Calculated properties

K35F39 [No. 10] | r²SCAN+rVV10 | density: 2.43 g/cm³ | energy above competing phases: 28 meV/atom | cohesive energy: 3.70 eV/atom
Tl2BiSbO4 [C2] | r²SCAN+rVV10 | density: 8.32 g/cm³ | energy above competing phases: 47 meV/atom | cohesive energy: 3.83 eV/atom
BaSnSiS4 [No. 4] | r²SCAN+rVV10 | density: 3.88 g/cm³ | energy above competing phases: 12 meV/atom | cohesive energy: 4.53 eV/atom
Ti4CN3 [No. 139] | r²SCAN | density: 5.29 g/cm³ | energy above competing phases: -3 meV/atom | cohesive energy: 6.82 eV/atom | states at Fermi level: 0.30 per eV per atom
L12 MnPd3 | r²SCAN | density: 10.46 g/cm³ | energy above competing phases: -1 meV/atom | cohesive energy: 4.24 eV/atom | states at Fermi level: 0.79 per eV per atom
Mn2CrI6 [No. 12] | r²SCAN+rVV10 | density: 5.12 g/cm³ | energy above competing phases: 4 meV/atom | cohesive energy: 2.89 eV/atom
SiH4 [No. 217] | r²SCAN+D4 | density: 0.79 g/cm³ | energy above competing phases: 5 meV/atom
perovskite ThTaN3 | r²SCAN | density: 11.42 g/cm³ | energy above competing phases: 227 meV/atom | cohesive energy: 7.14 eV/atom